formula & case & functional & remark & result \\
\hline
amorphous InGaZnO_x (In/Ga/Zn molar ratio 3/1/2) & O atom (bonded to 3 In at 2.10 to 2.24 Å), pristine, quenched model 1 & DFT (r2SCAN) & such values missed their lab check; a learned potential made the glass & ¹⁷O quadrupolar coupling constant C_Q 4.75 MHz; η (EFG) 0.46 \\
amorphous InGaZnO4 (cooled at 270 K/ps) & O atom (bonded to 3 Ga; 3.73 Å from the defect) at interstitial H (charge +1; as a hydroxyl; nearest metals Ga at 2.5 Å, Ga at 2.6 Å, Ga at 2.7 Å, In at 2.8 Å and Zn at 2.8 Å) & HSE06 on r2SCAN geometries & such values missed their lab check; a learned potential made the glass & ¹⁷O quadrupolar coupling constant C_Q 5.76 MHz \\
amorphous InGaZnO_x (In/Ga/Zn molar ratio 2/3/1) & O atom (bonded to 1 In, 1 Ga and 1 Zn; 2.76 Å from the defect) at an O vacancy holding two H (charge 0; as two H on metals; the missing O was bonded to 1 In and 2 Ga; nearest metals Ga at 1.8 Å, In at 2.1 Å, Ga at 2.5 Å, Zn at 3.3 Å and Ga at 3.4 Å) & HSE06 on r2SCAN geometries & such values missed their lab check; a learned potential made the glass & ¹⁷O quadrupolar coupling constant C_Q 5.98 MHz \\
amorphous InGaZnO_x (In/Ga/Zn molar ratio 4/2/3) & O atom (bonded to 3 In and 1 Zn; to 2 In and 1 Zn without the defect; 3.58 Å from the defect) at an O vacancy (charge 0; the missing O was bonded to 3 In and 1 Zn; nearest metals Zn at 1.8 Å, In at 2.1 Å, In at 2.6 Å, In at 2.7 Å and Ga at 3.1 Å) & HSE06 on r2SCAN geometries & such values missed their lab check; a learned potential made the glass & ¹⁷O quadrupolar coupling constant C_Q -2.23 MHz \\
amorphous InGaZnO_x (In/Ga/Zn molar ratio 1/1/4) & O atom (bonded to 2 In and 2 Zn; 3.02 Å from the defect) at interstitial H (charge +1; as a hydroxyl; nearest metals In at 2.5 Å, Zn at 2.5 Å, Zn at 2.5 Å, Zn at 2.7 Å and In at 2.8 Å) & HSE06 on r2SCAN geometries & such values missed their lab check; a learned potential made the glass; includes a lasting rearrangement of the glass & ¹⁷O quadrupolar coupling constant C_Q -2.71 MHz \\
amorphous In-Ga-Zn oxide (In:Ga:Zn = 2:1:1) & O atom (bonded to 2 In and 1 Ga at 1.87 to 2.14 Å), defect-free, quenched sample 7 & LAK on r2SCAN geometries & such values missed their lab check; a learned potential made the glass & ¹⁷O quadrupolar coupling constant C_Q 5.45 MHz \\
am-Ga$_{2}$O$_{3}$ & O atom (bonded to 3 Ga at 1.80 to 2.02 Å), pristine, quenched model 3 & LAK on r2SCAN geometries & such values missed their lab check; a learned potential made the glass & ¹⁷O quadrupolar coupling constant C_Q 4.85 MHz \\
amorphous In-Ga oxide (In:Ga = 2:1) & O atom (bonded to 2 In and 1 Ga; 2.24 Å from the defect) at interstitial H (charge +1; as a hydroxyl; nearest metals In at 2.6 Å, In at 2.6 Å, In at 2.9 Å, In at 3.2 Å and Ga at 3.4 Å) & DFT (r2SCAN) & such values missed their lab check; a learned potential made the glass & ¹⁷O quadrupolar coupling constant C_Q 4.30 MHz; η (EFG) 0.59 \\